{"formula": "Co4B6O13", "sg": "I-43m", "case": "neutral B vacancy (VB), 46-atom supercell, referenced to the pure elements", "xc": "DFT (PBEsol)", "remark": "not the ground state", "defect formation enthalpy ΔH_f [eV]": 7.29}
{"formula": "CdHgZn6TeSe7", "sg": "Cm", "xc": "r2SCAN meta-GGA", "average volume per atom [Å3/atom]": 25.0}
{"formula": "LaAuSTe", "sg": "R-3m", "case": "nanosheet, thickness 1 layer", "xc": "HSE06+D3(BJ)", "remark": "doubtful", "calculated direct band gap [eV]": 0.479}
{"formula": "Ir2B3 (10-10)", "sg": "P6_3/mmc", "case": "5.4-Å-thick slab", "xc": "r2SCAN meta-GGA", "N(E) within ~0.2 eV of E_F [states/eV per atom]": 0.148}
{"formula": "PtPd2Ni9", "sg": "P4/mmm", "case": "Ga incorporated on the Pt sublattice (GaPt), 1-in-4 replacement", "xc": "r2SCAN+rVV10", "N(E) within ~0.4 eV of E_F [states/eV per atom]": 1.078, "spin polarization ratio near the Fermi energy [%]": -72.09, "net spin magnetic moment per cell [μB]": 31.19, "highest spin moment of any atom [μB]": 0.875}
{"formula": "MgYAl4 (100)", "sg": "Immm", "case": "8.9-Å-thick slab", "xc": "r2SCAN meta-GGA", "workfunction [eV]": 4.12}
{"formula": "Ru2O5", "sg": "C2/c", "case": "F incorporated on the O sublattice (FO) (site 2 of 3), 1-in-20 replacement", "xc": "r2SCAN+D3(BJ)", "N(E) within ~0.4 eV of E_F [states/eV per atom]": 0.607}
{"formula": "rocksalt scandium monosulfide", "xc": "DFT-LDA", "N(E) within ~0.4 eV of E_F [states/eV per atom]": 0.558}
{"formula": "Pt4Pd5Zn4 (110)", "sg": "I4/m", "case": "20.5-Å-thick slab", "xc": "HISS", "remark": "doubtful: it includes the strain energy of another functional's geometry", "surface energy γ [J/m²]": 1.84}
{"formula": "Ba4Y4Sb3As", "sg": "Amm2", "xc": "DFT (PBEsol)", "heat of formation [eV atom⁻¹]": -0.88}
{"formula": "Hf5N4", "sg": "R-3m", "case": "Zr incorporated on the Hf sublattice (ZrHf) (site 1 of 3), 1-in-20 replacement", "xc": "DFT (PBEsol)", "N(E) within ~0.4 eV of E_F [states/eV per atom]": 0.432}
{"formula": "Ge5Si7", "sg": "Pm", "case": "neutral Si vacancy (VSi) (site 3 of 7), 24-atom supercell, Si-rich conditions", "xc": "r2SCAN meta-GGA", "defect formation enthalpy ΔH_f [eV]": 2.98}
{"formula": "titanium dioxide-II (110)", "case": "3.5-Å-thick slab", "xc": "SevenNet-l3i5+D3(BJ) (machine-learned potential)", "surface energy γ [J/m²]": 0.89, "lab value": "TiO2 (rutile, P42/mnm): mean surface energy = 2.2 J/m² (calorimetry)"}
{"formula": "RhCo (110)", "sg": "P4mm", "case": "3.7-Å-thick slab", "xc": "DFT (PBEsol)", "mean NN distance [Å]": 2.386, "height difference between the highest and lowest nuclei in the film [Å]": 1.874, "shortest interatomic distance [Å]": 2.269}
{"formula": "YPtGa4 (110)", "sg": "Cmcm", "case": "8.1-Å-thick slab", "xc": "DFT (PBEsol)", "workfunction [eV]": 3.87}
{"formula": "Sr2Mg2GaSn", "sg": "P2_1/m", "xc": "r2SCAN meta-GGA", "theoretical density [g cm⁻³]": 3.924, "mean NN distance [Å]": 3.065, "lattice parameter a [Å]": 9.179, "cell parameter along the b axis [Å]": 4.688, "c-axis lattice parameter [Å]": 9.226, "conventional unit cell angle β [degrees]": 118.5}
{"formula": "RuSn", "sg": "Cmmm", "xc": "DFT (PBEsol)", "net magnetic moment μ [μB/atom]": 0.21}
{"formula": "TiW3", "sg": "Immm", "case": "(010) surface, 4.4 Å film", "xc": "DFT (PBEsol)", "surface energy γ [J/m²]": 3.13}
{"formula": "bismuth telluride", "case": "Br incorporated on the Te sublattice (BrTe) (site 2 of 3) in a sheet, 1-in-18 replacement", "xc": "DFT-LDA", "calculated largest spacing between adjacent energy levels near the Fermi level [eV]": 0.940, "calculated highest occupied to lowest unoccupied eigenvalue gap [eV]": 0.000}
{"formula": "In8SeS7", "sg": "R3m", "xc": "MACE-MPA-0+D3(BJ) (machine-learned potential)", "bulk elastic modulus [GPa]": 37}
{"formula": "Nb3Hg2", "sg": "I4/mmm", "xc": "r2SCAN+SOC", "N(E) within ~0.4 eV of E_F [states/eV per atom]": 0.586}
{"formula": "Ca3InN3 (001)", "sg": "Cmcm", "case": "5.0-Å-thick slab", "xc": "r2SCAN meta-GGA", "electron affinity [eV]": 2.83}
{"formula": "rhenium ditelluride", "case": "nanosheet", "xc": "DFT (PBEsol)", "electron affinity [eV]": 3.73}
{"formula": "ZrPd2Au", "sg": "I4/mmm", "case": "(100) surface, 4.0 Å film", "xc": "EAM (force field)", "surface energy γ [J/m²]": 1.50}
{"formula": "Al4Hf2ZrC6", "sg": "R3m", "case": "neutral C vacancy (VC) (site 1 of 6), supercell of 52 atoms", "xc": "HSE06 hybrid DFT", "N(E) within ~0.4 eV of E_F [states/eV per atom]": 0.122}
{"formula": "Sc4GeAs2Se", "sg": "P2/m", "xc": "r2SCAN meta-GGA", "lattice parameter a [Å]": 6.711, "cell parameter along the b axis [Å]": 3.866, "c-axis lattice parameter [Å]": 6.736, "conventional unit cell angle β [degrees]": 109.2}
{"formula": "Ti5Ru7", "sg": "P-3m1", "xc": "DFT (PBEsol)", "average volume per atom [Å3/atom]": 15.0}
{"formula": "Zr3IrRh2Zn3", "sg": "P31m", "case": "neutral Rh vacancy (VRh), 27-atom supercell, referenced to the pure elements", "xc": "HSE06 hybrid DFT", "remark": "doubtful: it includes the strain energy of another functional's geometry", "defect formation enthalpy ΔH_f [eV]": 2.87}
{"formula": "MoO2Cl2", "case": "F substituting for O (site 2 of 2) in a sheet, 1 in 8", "xc": "r2SCAN+rVV10", "net spin magnetic moment per cell [μB]": 1}
{"formula": "SnGeTe2", "sg": "C2", "case": "Sb substituting for Sn (site 2 of 3), 1 in 9", "xc": "DFT-LDA", "calculated highest occupied to lowest unoccupied eigenvalue gap [eV]": 0.000}
{"formula": "Ba4Pd3", "sg": "I-43d", "case": "Au substituting for Pd, 1 in 12", "xc": "r2SCAN+rVV10", "N(E) within ~0.4 eV of E_F [states/eV per atom]": 0.565}
{"formula": "Sc3ZrO6", "sg": "P2_1/m", "case": "N incorporated on the O sublattice (NO) (site 2 of 6), 1-in-24 replacement", "xc": "MACE-MPA-0 (machine-learned potential)", "ΔE_sub [eV]": 2.95}